Computed values

1. gaseous BCl2⁺, singlet, cation of: boron dichloride: ωB97X-D3(BJ) ZPE 0.169 eV
2. gaseous Lu(OH)3⁻, doublet, anion of: trihydroxolutetium: ωB97X-D3(BJ) ZPE 0.944 eV, lowest vibrational frequency in the harmonic approximation 104 1/cm, highest harmonic frequency 4000 1/cm
3. gaseous WF5(NH2)⁺, doublet, cation of: amidopentafluorotungsten: ωB97X-D3(BJ) ZPE 1.009 eV
4. gaseous Me2SO, name: dimethyl sulfoxide: ωB97X-D3(BJ) ZPE 2.186 eV
5. gaseous BHCl2⁻, doublet, anion of: dichloroborane: ωB97X-D3(BJ) ZPE 0.355 eV
6. gaseous AlCl(NMe3), name: chloro(trimethylamine)aluminium: ωB97X-D3(BJ) ZPE 3.400 eV
7. gaseous SbO2, name: antimony dioxide: ωB97X-D3(BJ) ZPE 0.103 eV
8. gaseous IrCp(thf)⁻, quartet, in loosely held pieces, anion of: (cyclopentadienyl)(tetrahydrofuran)iridium: ωB97X-D3(BJ) (remark: a ground state's spin is unsure) ZPE 5.469 eV
9. gaseous In(OSiH3), name: (siloxo)indium: ωB97X-D3(BJ) ZPE 0.771 eV, highest harmonic frequency 2216 1/cm
10. gaseous RhF6⁻, triplet, anion of: rhodium hexafluoride: ωB97X-D3(BJ) ZPE 0.370 eV, lowest vibrational frequency in the harmonic approximation 178 1/cm, highest harmonic frequency 680 1/cm
11. gaseous CrH⁺, quintet, cation of: chromium monohydride: ωB97X-D3(BJ) ZPE 0.113 eV, harm. freq. 1818 1/cm
12. gaseous ScF⁻, doublet, anion of: scandium monofluoride: ωB97X-D3(BJ) ZPE 0.035 eV, harm. freq. 564 1/cm